First-principles data

With r2SCAN+rVV10, we obtain for an M-phase (P21/c) ZrO2 (010) film with 6 layers of metal ions and vacuum on both sides (NH3 adsorbed on both faces, 2 per 27 Å² on each) (remark: not checked against measurements) an effective coordination number in cation layer 1 (counted from the surface, mean of both faces) of 6.5, an effective coordination number in cation layer 2 (counted from the surface, mean of both faces) of 6.7 and an effective coordination number in cation layer 3 (counted from the surface, mean of both faces) of 6.7.